A free-standing 2D crystal of InGaS2 (double layer, 180° relative rotation, S facing a hollow of the other layer) was studied in LDA (remark: doubtful), where its valence band maximum below the vacuum level equals 5.8 eV. Mn2Fe2CoNi (P4mm) (periodic 1/1 multilayer) was studied in PBEsol, where its magnetic moment per atom equals 1.8 μB/atom. Within PBEsol+D3, a free-standing 2D crystal of BiSbSe2Te is found to have a valence band maximum below the vacuum level of 5.6 eV. ZrTi2VSi4 (Pmmm) was studied in RPBE, where its computed VBM–CBM gap equals 0.0 eV. Ag2Cu2NiPdSn2 (Pm) (periodic 3/3 multilayer) was studied in PBE, where its mean atomic volume equals 17 A^3/atom. Within PBEsol, GaAlBi2 (P3m1) is found to have a N(E) within ~0.4 eV of E_F of 0.085 states/eV per atom. ZrSnSe2S2 (Cmmm) (periodic 1/1 multilayer) was studied in SCAN, where its N(E) within ~0.4 eV of E_F equals 0.112 states/eV per atom. A sheet of ZrS2 was studied in r²SCAN+rVV10, where its valence band maximum below the vacuum level equals 6.7 eV.